{"formula": "transition state of the gas-phase reaction Hf(CH3O)3Cp + Si(OH)(CH3)(OSiH3)2 → Hf(OSi(CH3)(OSiH3)2)(CH3O)2Cp + CH3OH", "case": "singlet path; second reactant: a molecular model of a silanol beside a methyl; surface modeled: a low-k organosilicate", "xc": "ωB97X-D3(BJ)", "interatomic distance R(H-O) of the incipient bond [Å]": 1.27, "Mayer bond order (MBO) of the H–O bond being formed": 0.39}
{"formula": "transition state of the gas-phase reaction RuO4 + HOSiH2OSiH2OH → RuO3(OSiH2OSiH2OH)(OH)", "case": "singlet path; path: proton relay through the neighboring OH; second reactant: a molecular model of a pair of neighbouring silanols; surface modeled: silica", "xc": "ωB97X-D3(BJ)", "H-O distance (shorter breaking bond) [Å]": 1.26, "H-O Mayer bond order (shorter breaking bond)": 0.44, "H-O distance (longer breaking bond) [Å]": 1.53, "H-O Mayer bond order (longer breaking bond)": 0.19, "interatomic distance R(Ru-O) of the incipient bond [Å]": 2.22, "Mayer bond order (MBO) of the Ru–O bond being formed": 0.50}
{"formula": "the gas-phase reaction MoOCl4 + HOSiH2OSiH2OH → Mo(OSiH2OSiH2OH)(OH)Cl4", "case": "second reactant: a molecular model of a pair of neighbouring silanols; surface modeled: silica", "xc": "ωB97X-D3(BJ)", "H···O separation in the product after cleavage of this bond [Å]": 3.12, "BO_Mayer(H–O) of the broken bond in the product": 0.00, "Mo-O distance in the product (new bond) [Å]": 1.82, "Mo-O Mayer BO (bond formed, product)": 1.06, "H-O distance in the product (new bond) [Å]": 1.02, "H-O Mayer BO (bond formed, product)": 0.82}
{"formula": "gas-phase reaction Ru(chd)(CO)2 + Si(OH)(CH3)(OSiH3)2 → RuH(OSi(CH3)(OSiH3)2)(chd)(CO)2", "case": "second reactant: a molecular model of a silanol beside a methyl; surface modeled: a low-k organosilicate; chd: 1,3-cyclohexadiene", "xc": "ωB97X-D3(BJ)", "remark": "the new group bends back onto the metal, which a surface may not allow", "H···O separation in the product after cleavage of this bond [Å]": 2.64, "BO_Mayer(H–O) of the broken bond in the product": 0.00, "Ru-H distance in the product (new bond) [Å]": 1.59, "Ru-H Mayer BO (bond formed, product)": 0.75, "Ru-O distance in the product (new bond) [Å]": 2.07, "Ru-O Mayer BO (bond formed, product)": 0.56}
{"formula": "reactant complex of the gas-phase protolysis Pt(acac)2 + HCl → Pt(acac)Cl + Hacac", "case": "singlet; Hacac: acetylacetone (enol), acac: acetylacetonate", "xc": "ωB97X-D3(BJ)", "hydrogen–oxygen distance for the bond that the reaction forms [Å]": 1.98, "hydrogen-oxygen bond order from Mayer analysis for the bond that the reaction forms": 0.02}
{"formula": "transition state of the gas-phase reaction RuO4 + Si(OH)2(OSiH3)2 → RuO3(OSi(OH)(OSiH3)2)(OH)", "case": "singlet path; second reactant: a molecular model of a geminal silanol; surface modeled: silica", "xc": "ωB97X-D3(BJ)", "r(H–O) for the bond being broken [Å]": 1.33, "bond order (Mayer) of the H–O bond undergoing cleavage": 0.29, "interatomic distance R(Ru-O) of the incipient bond [Å]": 2.21, "Mayer bond order (MBO) of the Ru–O bond being formed": 0.50, "interatomic distance R(H-O) of the incipient bond [Å]": 1.11, "Mayer bond order (MBO) of the H–O bond being formed": 0.63}
{"formula": "the gas-phase reaction MoOF4 + SiF(OH)(OSiH3)2 → Mo(OSiF(OSiH3)2)(OH)F4", "case": "second reactant: a molecular model of a silanol beside a fluoride; surface modeled: silica", "xc": "ωB97X-D3(BJ)", "H···O separation in the product after cleavage of this bond [Å]": 3.41, "BO_Mayer(H–O) of the broken bond in the product": 0.00, "Mo-O distance in the product (new bond) [Å]": 1.80, "Mo-O Mayer BO (bond formed, product)": 1.12, "H-O distance in the product (new bond) [Å]": 0.97, "H-O Mayer BO (bond formed, product)": 0.93}
{"formula": "gas-phase reaction H2O + cyclo[OSiH2OSiH2OSiH2OSiH2] → HOSiH2OSiH2OSiH2OSiH2OH", "case": "second reactant: a molecular model of a siloxane ring of four Si; surface modeled: silica", "xc": "ωB97X-D3(BJ)", "bond length r(H–O) (reactant 1, reacting bond) [Å]": 0.96, "first-reactant Mayer bond order for the H–O bond that undergoes reaction": 1.00, "length of the silicon–oxygen bond that reacts in the second reactant [Å]": 1.63, "Si-O Mayer BO (reacting bond, reactant 2)": 1.12, "net atomic charge of the reacting Si in reactant 2 by Hirshfeld partitioning [e]": 0.5}
{"formula": "the gas-phase reaction HF + Si(OH)(OSiH3)3 → H2O + SiF(OSiH3)3", "case": "second reactant: a molecular model of a lone silanol; surface modeled: silica", "xc": "ωB97X-D3(BJ)", "newly formed H–O bond distance in product 1 [Å]": 0.96, "Mayer bond order (MBO) of the newly formed H–O bond in the first product": 1.00, "newly formed Si–F bond distance in product 2 [Å]": 1.58, "second-product Mayer bond order for the newly created Si–F bond": 1.22, "Hirshfeld atomic charge of silicon at the reaction centre in the second product [e]": 0.63}
{"formula": "product complex of the gas-phase silylation Rh(acac)3 + SiH4 → Rh(SiH3)(acac)2 + Hacac", "case": "singlet; Hacac: acetylacetone (enol), acac: acetylacetonate", "xc": "ωB97X-D3(BJ)", "hydrogen–oxygen distance for the bond that the reaction forms [Å]": 1.01, "hydrogen-oxygen bond order from Mayer analysis for the bond that the reaction forms": 0.86}
{"formula": "the transition state of the gas-phase silylation Rh(C2H4)2(acac) + SiH4 → Rh(C2H4)2(SiH3) + Hacac", "case": "singlet path, step 1 of 2; Hacac: acetylacetone (enol), acac: acetylacetonate", "xc": "ωB97X-D3(BJ)", "hydrogen–oxygen distance for the bond that the reaction forms [Å]": 2.58, "hydrogen-oxygen bond order from Mayer analysis for the bond that the reaction forms": 0.00}
{"formula": "transition state of the gas-phase reaction MoOF4 + SiF(OH)(OSiH3)2 → Mo(OSiF(OSiH3)2)(OH)F4", "case": "singlet path; second reactant: a molecular model of a silanol beside a fluoride; surface modeled: silica", "xc": "ωB97X-D3(BJ)", "r(H–O) for the bond being broken [Å]": 1.31, "bond order (Mayer) of the H–O bond undergoing cleavage": 0.31, "interatomic distance R(Mo-O) of the incipient bond [Å]": 2.05, "Mayer bond order (MBO) of the Mo–O bond being formed": 0.65, "interatomic distance R(H-O) of the incipient bond [Å]": 1.15, "Mayer bond order (MBO) of the H–O bond being formed": 0.56}
{"formula": "transition state of the gas-phase reaction Mo(cyclo[CH2CHCHCHCHCHCH])(CO)2 + Si(OH)2(OSiH3)2 → MoH(cyclo[CH2CHCHCHCHCHCH])(OSi(OH)(OSiH3)2)(CO)2", "case": "singlet path; second reactant: a molecular model of a geminal silanol; surface modeled: silica", "xc": "ωB97X-D3(BJ)", "r(H–O) for the bond being broken [Å]": 1.40, "bond order (Mayer) of the H–O bond undergoing cleavage": 0.23, "interatomic distance R(Mo-H) of the incipient bond [Å]": 1.70, "Mayer bond order (MBO) of the Mo–H bond being formed": 0.53, "interatomic distance R(Mo-O) of the incipient bond [Å]": 2.19, "Mayer bond order (MBO) of the Mo–O bond being formed": 0.35}
{"formula": "transition state for gas-phase addition of H₂O to MoOF₄ to form Mo(OH)₂F₄", "case": "reaction path with 2S+1 = 1", "xc": "ωB97X-D3(BJ)", "r(H–O) for the bond being broken [Å]": 1.27, "bond order (Mayer) of the H–O bond undergoing cleavage": 0.36, "interatomic distance R(Mo-O) of the incipient bond [Å]": 2.05, "Mayer bond order (MBO) of the Mo–O bond being formed": 0.73, "interatomic distance R(H-O) of the incipient bond [Å]": 1.17, "Mayer bond order (MBO) of the H–O bond being formed": 0.52}
{"formula": "the reactant complex of the gas-phase reaction Ru(chd)(CO)2 + B(OH)(OSiH3)2 → RuH(OB(OSiH3)2)(chd)(CO)2", "case": "singlet; second reactant: a molecular model of boron's hydroxyl; surface modeled: silica; chd: 1,3-cyclohexadiene", "xc": "ωB97X-D3(BJ)", "length of the H–O bond that is cleaved in the reaction [Å]": 0.97, "H-O MBO (bond broken on reaction)": 0.86, "ruthenium–hydrogen distance for the bond that the reaction forms [Å]": 2.71, "ruthenium-hydrogen bond order from Mayer analysis for the bond that the reaction forms": 0.02, "ruthenium–oxygen distance for the bond that the reaction forms [Å]": 3.38, "ruthenium-oxygen bond order from Mayer analysis for the bond that the reaction forms": 0.00}
{"formula": "transition state of the gas-phase protolysis Co(acac)2 + HCOOH → Co(HCOO)(acac) + Hacac", "case": "quartet path; Hacac: acetylacetone (enol), acac: acetylacetonate", "xc": "ωB97X-D3(BJ)", "interatomic distance R(H-O) of the incipient bond [Å]": 1.00, "Mayer bond order (MBO) of the H–O bond being formed": 0.86}